Calculated properties

r2SCAN predicts that the (111) surface of C15 Rh2Eu (terminated by half a layer of Rh, with Eu beneath) has a surface energy per unit area of 1.52 J/m².
r²SCAN+rVV10 predicts that cubic Mn2ZnTe4 (space group Fd-3m, #227) has a volume per atom of 26.9 Å3/atom.
r2SCAN predicts that Sn migration by the vacancy mechanism in In2O3 (bixbyite, on In's site, paired with a vacancy of In, charge -2) (remark: this method missed its lab check) has an energy barrier for migration in three dimensions of 2.75 eV.
r2SCAN gives a small hole polaron in rhombohedral WSr3O6 (space group R-3, #148) an E_ST of 0.86 eV, a level position above the VBM of 2.30 eV and an energy cost of the lattice distortion of 1.44 eV.
r²SCAN with HSE06 band edges predicts that Va_S in tetragonal ZnLa2BaS5 (space group I4/mcm, #140) (site 4c at 0 0 0) (remark: further charges may be stable) has a zero-phonon energy for hole capture at a centre of charge +1 of 2.16 eV, a reorganization energy for hole capture by the q = +1 defect of 0.23 eV, a mean phonon energy of the q → q + 1 hole-capture transition with q = +1 of 27 meV, a Huang–Rhys factor (lower bound) for hole capture in the +1 charge state of 8.7, a crossing-point barrier for nonradiative multiphonon hole capture by the center in charge state +1 of 4.00 eV and a PL peak position for radiative hole capture by the +1 charge state of 1.93 eV.
r²SCAN+rVV10 gives rhombohedral GaZnSrBa (space group R3m, #160) a distance between the nearest zinc and gallium atoms of 2.59 Å, a distance between the nearest strontium and zinc atoms of 3.29 Å and a distance between the nearest barium and gallium atoms of 3.45 Å.
r²SCAN with HSE06 band edges predicts that Fe on Ga's site in GaAl3N4 (space group P-43m) has a zero-phonon line energy E_ZPL for capture of an electron by the defect with charge +1 of 3.70 eV, a reorganization energy for electron capture by the q = +1 defect of 0.59 eV, a mean phonon energy E_ph for capture of an electron by the +1 charge state of 84 meV, a S (Huang–Rhys, lower bound) for e⁻ capture at q = +1 of 7.0, a classical barrier for nonradiative electron capture in the +1 charge state of 4.13 eV and an emission peak energy for radiative electron capture in charge state +1 of 3.11 eV.
r²SCAN+rVV10 gives the (152) surface of orthorhombic Zn5Te4S (space group Imm2, #44) (Zn-terminated, with Zn3Te4S beneath) a mean surface excess energy per unit area of 0.45 J/m² and an isotropic part of the mean tensile surface stress of 0.3 N/m.
r2SCAN predicts that the (10-10) surface of hexagonal CrN (space group P6_3/mmc, #194) (N-terminated, with 2 Cr beneath) has a change in distance of the outermost N atoms from the slab midplane on relaxation of -0.14 Å.
r²SCAN with HSE06 band edges gives Va_O in tetragonal ZnCdMg6O8 (space group P4/mmm, #123) (site 2f at 0 0.5 0) (remark: further charges may be stable) a zero-phonon line energy E_ZPL for capture of an electron by the defect with charge +1 of 2.07 eV, a reorganization energy for electron capture by the q = +1 defect of 1.02 eV, a mean phonon energy E_ph for capture of an electron by the +1 charge state of 47 meV, a S (Huang–Rhys, lower bound) for e⁻ capture at q = +1 of 21.6, a classical barrier for nonradiative electron capture in the +1 charge state of 0.28 eV and an emission peak energy for radiative electron capture in charge state +1 of 1.06 eV.
r2SCAN predicts that the (011) surface of orthorhombic ZnNi2Tb2 (space group Immm, #71) (terminated by half a layer of Zn, with Ni beneath) has a directionally averaged tensile surface stress of 1.4 N/m.
r²SCAN+rVV10 predicts that the (101) surface of Ag2InGaTe4 (space group I-4) (ending in Ag over Te, from the bulk band edges) has an electron affinity (EA) of 4.44 eV.